{"compound": "BaCr3(BO3)4", "space_group": "R32, No. 155", "method": "r2SCAN+U", "volume [Å³/atom]": 10.2}
{"compound": "La3CuAl", "space_group": "C2/m, No. 12", "method": "DFT (r2SCAN)", "shear modulus [GPa]": 15.4, "Young's modulus [GPa]": 41.0, "Poisson ratio": 0.33, "density [g/cm³]": 5.98, "hydrostatic bulk modulus [GPa]": 38.4, "universal anisotropy index": 0.86}
{"compound": "ordered W0.25Mo0.75Se0.5S1.5", "space_group": "P-6m2, No. 187", "method": "r2SCAN+rVV10", "electron density of states mass [m_e]": 2.0, "effective density of conduction states at 300 K [per cm³]": 7.3e+19, "distance to the next conduction band [eV]": 0.00, "hole mass [m_e]": 0.92, "hole density of states mass [m_e]": 0.83, "effective density of valence states at 300 K [per cm³]": 1.9e+19}
{"compound": "Pd2RhSe2", "space_group": "Ibam, No. 72", "method": "DFT (r2SCAN)", "nearest neighbours (Rh–Se) [Å]": 2.45, "nearest neighbours (Pd–Se) [Å]": 2.46}
{"compound": "Ba2InO", "space_group": "Cmcm, No. 63", "method": "hybrid DFT (HSE06)", "calculated band gap with spin-orbit coupling [eV]": 0.00}
{"compound": "Hf9Mo4Ni", "space_group": "P63/mmc, No. 194", "method": "DFT (r2SCAN)", "electrons per atom (filled shells, Hf 5d)": 3.0, "band centre from the Fermi level (filled shells, Hf 5d) [eV]": -1.70, "electrons per atom (filled shells, Mo 4d)": 5.3, "band centre from the Fermi level (filled shells, Mo 4d) [eV]": -2.03, "electrons per atom (filled shells, Ni 3d)": 8.8, "band centre from the Fermi level (filled shells, Ni 3d) [eV]": -2.63}
{"compound": "K3Sm2ErSe6", "space_group": "C2/m, No. 12", "method": "r2SCAN+rVV10", "hole mass (along a) [m_e]": 0.51, "hole mass (along b) [m_e]": 0.51, "hole mass (normal to the ab plane) [m_e]": 2.9}
{"compound": "Ca2AgGeSi2", "space_group": "Fmmm, No. 69", "method": "DFT (r2SCAN)", "remark": "metallic, and in good metals electrons carry most of the heat", "bulk over shear modulus": 1.43, "longitudinal sound speed [km/s]": 5.60, "transverse sound speed [km/s]": 3.37, "mean sound speed [km/s]": 3.72, "Debye temperature [K]": 396, "minimum lattice thermal conductivity [W/(m K)]": 0.88}
{"compound": "ZnMn4Se8", "space_group": "F-43m", "method": "DFT (r2SCAN)", "remark": "metallic, and in good metals electrons carry most of the heat", "bulk over shear modulus": 2.17, "longitudinal sound speed [km/s]": 3.91, "transverse sound speed [km/s]": 2.09, "mean sound speed [km/s]": 2.33, "Debye temperature [K]": 249, "minimum lattice thermal conductivity [W/(m K)]": 0.58}
{"compound": "Sc4Au2O", "space_group": "I4/mmm, No. 139", "method": "DFT (r2SCAN)", "magnetisation [T]": 0.050, "spin polarisation at Fermi level [%]": -7}
{"compound": "CsTlW2O8", "space_group": "P-3m1, No. 164", "method": "DFT (r2SCAN)", "field gradient Vzz (Cs) [×10²¹ V/m²]": -4.95, "field gradient's asymmetry (Cs)": 0.00, "quadrupole coupling size (Cs) [MHz]": 0.411, "highest NQR line (Cs) [MHz]": 0.088, "field gradient Vzz (Tl) [×10²¹ V/m²]": -4.66, "field gradient's asymmetry (Tl)": 0.00}
{"compound": "NaH2AsO4·H2O", "space_group": "P212121, No. 19", "method": "DFT (r2SCAN)", "formation energy [eV/atom]": -1.33}